Simulation summary

Within PBEsol, a neutral Ge interstitial in PbGe7 in P3m1 (32-atom cell, Ge-rich) (remark: doubtful: it includes the strain energy of another functional's geometry) is found to have a formation energy of 0.61 eV.